cubic ordered In0.25Al0.75P (P-43m, no. 215), substitutional Sn impurity at the P site (SnP), ordered alloy, chemical potentials referenced to the elemental phases | HSE06 (remark: not checked against measurements) | defect formation energy E^f for a mid-gap Fermi level: 2.98 eV | favoured charge state with the Fermi energy at the middle of the band gap: -1 e | defect formation energy ΔHD,q (q = +2, EF = EV): 2.43 eV | defect formation energy ΔHD,q (q = +1, EF = EV): 2.57 eV | defect formation energy ΔHD,q (q = 0, EF = EV): 3.11 eV | defect formation energy ΔHD,q (q = -1, EF = EV): 4.18 eV
cubic ordered AlSb0.125As0.875 (F-43m, no. 216), substitutional Cl impurity at the Sb site (ClSb), ordered alloy, chemical potentials referenced to the elemental phases | r2SCAN with HSE06 band edges (remark: not checked against measurements) | defect formation energy E^f for a mid-gap Fermi level: -0.20 eV | favoured charge state with the Fermi energy at the middle of the band gap: 2 e
rhombohedral BaTiO3 (R3m), Ru on Ti's site, with the pure elements as reservoirs | HSE06 (remark: a hybrid suits this metal reservoir poorly; not checked against measurements) | defect formation energy E^f for a mid-gap Fermi level: 6.83 eV | favoured charge state with the Fermi energy at the middle of the band gap: 0.00 e | defect formation energy ΔHD,q (q = +4, EF = EV): 3.77 eV | defect formation energy ΔHD,q (q = +3, EF = EV): 3.82 eV | defect formation energy ΔHD,q (q = +2, EF = EV): 4.17 eV | defect formation energy ΔHD,q (q = +1, EF = EV): 4.80 eV
MgZnSe2 (P-4m2), B on Zn's site, an ordered alloy, with the pure elements as reservoirs | r2SCAN+rVV10 with HSE06 band edges (remark: not checked against measurements) | defect formation energy E^f for a mid-gap Fermi level: 2.58 eV | favoured charge state with the Fermi energy at the middle of the band gap: 1 e